First-principles data

| crystal | space group | case | functional | remark | result |
|---|---|---|---|---|---|
| monoclinic Cs$_{6}$H$_{2}$ClF$_{3}$ | Cm | - | DD-r2SCANH+SOC | - | calculated E$_{g}$ 6.1 eV |
| Zr2CrMnCo2 | Cmcm | +1.5% biaxial strain in the (100) plane | HSE06 | doubtful: it relaxed to a cell whose proportions differ from the given one's by over 8% | calculated E$_{g}$ 0.0 eV |
| cubic Rb$_{2}$LiAsF$_{6}$ | Fm$\bar{3}$m | uniaxial [001] strain of -3.6% | HSE06 | doubtful | conduction-band effective mass 1.38 m0 |
| monoclinic ordered PbSe$_{0.75}$Te$_{0.25}$ | P2/c | - | vdW-DF3-opt1 | - | calculated E$_{g}$ 0.3 eV |